1. In3AlAs4 in P-43m, O on As's site, an ordered alloy: HSE nearest-neighbour O–Al distance, charge state +1 1.87 Å, oxygen displacement from the lattice site in the +1 charge state 0.15 Å, nearest-neighbour O–Al distance, charge state -1 1.75 Å, oxygen displacement from the lattice site in the -1 charge state 0.83 Å